Simulation summary

hexagonal ordered Cd0.5Hg0.5Te (P-6m2), P-6m2 starting geometry / PET-MAD-S 1.6 (machine-learned potential) / formation energy: -0.3 eV per atom
FeMn3Si4 (R3) / GGA-PBE / density of states within about 0.2 eV of the Fermi level: 0.648 states/eV per atom / spin polarisation near the Fermi level: -57.31 % / largest spin moment on one atom: 0.959 μB